First-principles data

When an isolated pair of neutral Cd and Ir atoms (lowest electronic state found, classical scattering by the repulsive part of the potential, Ir striking Cd at rest, by laboratory energy) is calculated with scalar-relativistic r²SCAN (remark: not checked against measurements), the nuclear contribution to the stopping cross section at 271 eV is 690 eV Å², the nuclear contribution to the stopping cross section at 813 eV is 1350 eV Å², the nuclear contribution to the stopping cross section at 2710 eV is 2620 eV Å² and the nuclear contribution to the stopping cross section at 8130 eV is 4460 eV Å².
We ran scalar-relativistic r²SCAN on a neutral Si atom interacting with a neutral Fe atom in vacuum (Fe → Si (at rest), vs. E_lab, classical scattering on the repulsive part of V(r), lowest state found) (remark: not checked against measurements) and found that its nuclear contribution to the stopping cross section at 299 eV is 382 eV Å², its nuclear contribution to the stopping cross section at 897 eV is 695 eV Å², its nuclear contribution to the stopping cross section at 2988 eV is 1120 eV Å² and its nuclear contribution to the stopping cross section at 8965 eV is 1530 eV Å².
When a neutral S atom interacting with a neutral Co atom in vacuum (Co → S (at rest), vs. E_lab, classical scattering on the repulsive part of V(r), lowest state found) is calculated with scalar-relativistic r²SCAN (remark: not checked against measurements), the nuclear contribution to the stopping cross section at 284 eV is 368 eV Å², the nuclear contribution to the stopping cross section at 851 eV is 682 eV Å², the nuclear contribution to the stopping cross section at 2838 eV is 1180 eV Å² and the nuclear contribution to the stopping cross section at 8515 eV is 1660 eV Å².
We ran scalar-relativistic r²SCAN on a neutral P atom interacting with a neutral I atom in vacuum (I → P (at rest), vs. E_lab, classical scattering on the repulsive part of V(r), lowest state found) (remark: not checked against measurements) and found that its nuclear contribution to the stopping cross section at 510 eV is 727 eV Å², its nuclear contribution to the stopping cross section at 1529 eV is 1260 eV Å², its nuclear contribution to the stopping cross section at 5097 eV is 2130 eV Å² and its nuclear contribution to the stopping cross section at 15291 eV is 3020 eV Å².
We ran scalar-relativistic r²SCAN on an isolated pair of neutral Si and Cr atoms (lowest electronic state found, classical scattering by the repulsive part of the potential, Si striking Cr at rest, by laboratory energy) (remark: not checked against measurements) and found that its nuclear contribution to the stopping cross section at 154 eV is 213 eV Å², its nuclear contribution to the stopping cross section at 462 eV is 379 eV Å², its nuclear contribution to the stopping cross section at 1540 eV is 579 eV Å² and its nuclear contribution to the stopping cross section at 4620 eV is 781 eV Å².
When a neutral Sr atom interacting with a neutral Re atom in vacuum (Sr → Re (at rest), vs. E_lab, classical scattering on the repulsive part of V(r), lowest state found) is calculated with scalar-relativistic r²SCAN (remark: not checked against measurements), the nuclear contribution to the stopping cross section at 147 eV is 318 eV Å², the nuclear contribution to the stopping cross section at 441 eV is 625 eV Å², the nuclear contribution to the stopping cross section at 1471 eV is 1190 eV Å² and the nuclear contribution to the stopping cross section at 4412 eV is 1980 eV Å².
We ran scalar-relativistic r²SCAN on a neutral H atom interacting with a neutral I atom in vacuum (I → H (at rest), vs. E_lab, classical scattering on the repulsive part of V(r), lowest state found) (remark: not checked against measurements) and found that its nuclear contribution to the stopping cross section at 12690 eV is 243 eV Å², its nuclear contribution to the stopping cross section at 38069 eV is 339 eV Å², its nuclear contribution to the stopping cross section at 126897 eV is 418 eV Å² and its nuclear contribution to the stopping cross section at 380692 eV is 405 eV Å².
When an isolated pair of neutral N and Cu atoms (lowest electronic state found, classical scattering by the repulsive part of the potential, N striking Cu at rest, by laboratory energy) is calculated with scalar-relativistic r²SCAN (remark: not checked against measurements), the nuclear contribution to the stopping cross section at 122 eV is 72.5 eV Å², the nuclear contribution to the stopping cross section at 366 eV is 124 eV Å², the nuclear contribution to the stopping cross section at 1220 eV is 205 eV Å² and the nuclear contribution to the stopping cross section at 3661 eV is 263 eV Å².
When an isolated pair of neutral B and Te atoms (lowest electronic state found, classical scattering by the repulsive part of the potential, Te striking B at rest, by laboratory energy) is calculated with scalar-relativistic r²SCAN (remark: not checked against measurements), the nuclear contribution to the stopping cross section at 1280 eV is 516 eV Å², the nuclear contribution to the stopping cross section at 3841 eV is 851 eV Å², the nuclear contribution to the stopping cross section at 12804 eV is 1310 eV Å² and the nuclear contribution to the stopping cross section at 38412 eV is 1650 eV Å².
We ran scalar-relativistic r²SCAN on an isolated pair of neutral Ar and V atoms (lowest electronic state found, classical scattering by the repulsive part of the potential, Ar striking V at rest, by laboratory energy) (remark: not checked against measurements) and found that its nuclear contribution to the stopping cross section at 178 eV is 296 eV Å², its nuclear contribution to the stopping cross section at 535 eV is 506 eV Å², its nuclear contribution to the stopping cross section at 1784 eV is 828 eV Å² and its nuclear contribution to the stopping cross section at 5353 eV is 1130 eV Å².
When a neutral Sr atom interacting with a neutral Cd atom in vacuum (Sr → Cd (at rest), vs. E_lab, classical scattering on the repulsive part of V(r), lowest state found) is calculated with scalar-relativistic r²SCAN (remark: not checked against measurements), the nuclear contribution to the stopping cross section at 178 eV is 442 eV Å², the nuclear contribution to the stopping cross section at 534 eV is 829 eV Å², the nuclear contribution to the stopping cross section at 1779 eV is 1570 eV Å² and the nuclear contribution to the stopping cross section at 5338 eV is 2470 eV Å².
We ran scalar-relativistic r²SCAN on a neutral Ne atom interacting with a neutral Al atom in vacuum (Ne → Al (at rest), vs. E_lab, classical scattering on the repulsive part of V(r), lowest state found) (remark: not checked against measurements) and found that its nuclear contribution to the stopping cross section at 175 eV is 191 eV Å², its nuclear contribution to the stopping cross section at 524 eV is 316 eV Å², its nuclear contribution to the stopping cross section at 1748 eV is 421 eV Å² and its nuclear contribution to the stopping cross section at 5244 eV is 504 eV Å².